## FeTaO4 (I41md)
r2SCAN+U results
weak magnetisation μ0M: 0 mT